According to optB88-vdW//rev-vdW-DF2, the splitting of adsorbed cyclo[CH(SiCl)CHCHCHCH] into surface-bound cyclopentadienyl and SiCl on the silicon-terminated (210) face of TiSi (lattice constants b < c < a) (remark: not checked against measurements) has a reaction energy E_rxn, non-interacting separate adsorbates of -0.22 eV.
At the rev-vdW-DF2 level, the loss of one H atom from adsorbed MoHF₅ to the Mo(110) surface, leaving MoF₅* and H* (remark: this method puts whole depositions too far uphill) shows a reaction energy E_rxn, non-interacting separate adsorbates of -0.84 eV.
At the r2SCAN+rVV10 on rev-vdW-DF2 geometries level, an ordered monolayer of the phosphonic acid C11H23O3P (R-PO(OH)2 → RPO3H* + ½ H2, R = undec-10-enyl) on Cu(111) (clean surface) (remark: not checked against measurements; a small difference, which magnifies errors) shows a ΔE per added molecule (3.64 → 4.55 molecules/nm², ΔE < 0 favorable) of -2.2 eV and a ΔE per added molecule (4.55 → 5.21 molecules/nm², ΔE < 0 favorable) of -2.5 eV.
According to DFT-r2SCAN, the self-trapped-hole peroxide state (q = +2) in a-In-Ga-Zn-O with In:Ga:Zn = 1:3:2 (on atoms within a few Å of an O site at the top of the valence band, originally bonded to Zn at 1.89 Å, Zn at 1.98 Å, In at 2.04 Å) (remark: a learned potential made the glass; not checked against measurements, and a related check on crystals missed; a single hole may be bound too weakly; one site in one model; the holes would rather be in the valence band) has an effective correlation energy U_eff of 0.20 eV.
At the r2SCAN-D4//PBE0-D3(BJ) level, the gas-phase reaction InH2(NiPr2) → InH + HNiPr2 (remark: not checked against measurements) shows a reaction enthalpy at 298 K of 26.2 kJ mol⁻¹.
At the DFT-r2SCAN level, F at the Σ7 (21-30)[0001] symmetric tilt grain boundary in hcp Ru (one solute atom per 0.61 nm²) (remark: not checked against measurements; the host has moments that may be an artifact) shows an energy change on moving the solute from a substitutional site in bulk Ru to its most stable site on either fracture surface of -5.80 eV.
At the B2GP-PLYP-D3(BJ)//ωB97X-D3(BJ) level, the gas-phase ion-pair formation e⁻ + Hf(EtCp)(NMe2)2 → Hf(NMe2)2⁺ + EtCp⁻ + e⁻ (remark: not checked against measurements) shows a thermodynamic threshold (T = 0 K) of 8.32 eV.
At the HSE06 on r2SCAN geometries level, an O atom (bonded to 3 In and 1 Zn; to 3 In without the defect; 2.88 Å from the defect) at interstitial H (charge -1; as H on metal; nearest metals Zn at 1.7 Å, In at 1.9 Å, In at 2.6 Å, Zn at 2.7 Å and In at 3.0 Å) in amorphous indium gallium zinc oxide with an atomic ratio of In:Ga:Zn = 2:1:1 (remark: such values missed their lab check; a learned potential made the glass; usually not the lowest form at this charge) shows a C_Q (e²qQ/h) of ¹⁷O of 3.93 MHz.